{"formula": "cubic Ba₂BiTaO₆", "sg": "Fm-3m", "xc": "PBEsol", "remark": "doubtful: it includes the strain energy of another functional's geometry", "formation energy [eV per atom]": -2.6}
{"formula": "In₂Ga₃As₅", "sg": "C2", "xc": "PBEsol", "remark": "doubtful: it includes the strain energy of another functional's geometry", "formation energy [eV per atom]": -0.2}
{"formula": "Bi₄Sb", "sg": "I4/mmm", "xc": "PBE", "formation energy [eV per atom]": 0.2}
{"formula": "AsNbO4", "sg": "Cmmm", "xc": "MACE-MPA-0 (machine-learned potential)", "formation energy [eV per atom]": -2.0}